Crystal; Case; Theory; Remark; Change in outward dipole moment per cell from the initial surface to the transition state [e Å]; Hirshfeld charge of the reacting F in the TS [e]; Hirshfeld charge of the reacting O in the TS [e]
Si(100)-(2×1), with one H on each dimer atom; "etch step (*Si)2(*SiH)SiF + HF(g) + H2O(g) → (*Si)(*SiH)SiF2 + *SiH + H2O(g) (HF breaking the Si-Si back bond, with H2O as the proton's relay; biaxially strained by -2%), 1.14 nm² cell"; r2SCAN+rVV10; the saddle covers only a later part of the step; 0.21; -0.17; -0.10